MoCr2MnAl2(101) surface in No. 99, outermost layer CrMn0.5 (out of CrMn), subsurface 2 Al / r2SCAN / vacuum work function: 3.86 eV
LaRh3B2(10-11) surface in No. 191, outermost layer Rh, subsurface B / r2SCAN / vacuum work function: 3.74 eV
Sc3Fe2Si3(001) surface in No. 63, outermost layer ScSi, subsurface Sc / r2SCAN / vacuum work function: 3.55 eV
C15 GdFe2 in Fd-3m, (111) surface, ending in half a plane of Fe over Gd / r2SCAN / vacuum work function: 2.78 eV
LaNi2Sn2(001) surface in No. 129, outermost layer Ni, subsurface 2 Sn / r2SCAN / vacuum work function: 4.46 eV
LaB6 in Pm-3m, (110) surface, ending in half a plane of LaB2 over 2 B / r2SCAN / vacuum work function: 3.46 eV [experimental value: work function = 2.5 eV (single crystal, (110) face)]
Pd4Sb(110) surface in No. 87, outermost layer Pd, subsurface Pd and Pd / r2SCAN / vacuum work function: 4.76 eV
MgHfZn4 in P6/mmm, (0001) surface, ending in Mg over 2 Zn / r2SCAN / vacuum work function: 3.54 eV
La2Rh2CuGe3(100) surface in No. 38, outermost layer LaRhCuGe, subsurface LaRhGe2 / r2SCAN / vacuum work function: 3.40 eV
AgCu3F9 in P21/m, (010) surface, ending in AgF3 over 3 F / r2SCAN / vacuum work function: 7.90 eV
LiRh in P-6m2, (10-11) surface, ending in Li over Rh / r2SCAN / vacuum work function: 3.70 eV
Sc3Ru3Ge2B(0001) surface in No. 189, outermost layer Ru3Ge2, subsurface Sc3B / r2SCAN / vacuum work function: 4.62 eV